First-principles data

| crystal | space group | case | functional | remark | result |
|---|---|---|---|---|---|
| diamond cubic silicon | Fd-3m, No. 227 | (O_i–Al_Si) defect complex, charge 0, spin 1/2, about Cs symmetry, nucleus: Si with 4 Si at 2.35 to 2.36 Å, 3.64 Å from the atom with the most spin | PBEsol on HSE06 geometries | this charge is never the stable one; probably depends on the cell's size; sensitive to the k-mesh | ∫(ρ↑ − ρ↓) dV over the atom's Voronoi cell 0.032 electrons |
| ZnInGaO4 | R3m | Mg on In's site, ordered model, charge -1, no free-carrier scattering, 1e20 defects/cm³, averaged over directions | r2SCAN + T-matrix and Boltzmann transport | this method missed its lab check on dopants that give free carriers; the real, disordered material conducts heat much less well | κ_lat at 300 K with the defects modeled as pure mass disorder 23.1 W/m·K |
| amorphous SiO2 surface with an OH density of 4.1 nm⁻² | - | MoO2Cl2 adsorbed on a full inhibitor layer of CF3COOH (bound by CF3COOH + OH* → C2O2F3* + H2O; 3.4 per nm²), less one molecule per cell,, 1.45 nm² of surface per supercell | transition-state theory on optB88-vdW//r2SCAN+rVV10 | not checked against measurements; one patch of a glass that a learned potential made; the slab has a lower form; with estimated vibrations | Arrhenius desorption activation energy of the intact molecule at 400 °C 0.65 eV; log10(k_des/s⁻¹) for molecular desorption at 250 °C 10.1; log10(k_des/s⁻¹) for molecular desorption at 400 °C 11.6; log10(k_des/s⁻¹) for molecular desorption at 550 °C 12.4 |
| a free-standing (111) film of 4 cation layers cut from non-polar orthorhombic (Pbcn) ZrO2 | - | indexed on a 5.0 × 5.6 × 5.2 Å cell, bare | r2SCAN+rVV10 | not checked against measurements; the Pbcn crystal isn't quite a minimum; it may have no barrier to the lower form; only metastable | separation of cation layers 1 and 2 (layer 1 outermost, mean of the two faces) 3.048 Å; separation of cation layers 2 and 3 (layer 1 outermost, mean of the two faces) 3.060 Å |